tetragonal calcium palladium phosphide (CaPd2P2) [I4/mmm, #139]; r2SCAN (remark: not checked against measurements); resistivity–mean free path product for transport along a, constant-λ approximation: 16.3 ×10⁻¹⁶ Ω m²; resistivity–mean free path product for transport along c, constant-λ approximation: 9.63 ×10⁻¹⁶ Ω m²; direction-averaged ρ₀λ product (constant mean free path approximation): 13.2 ×10⁻¹⁶ Ω m²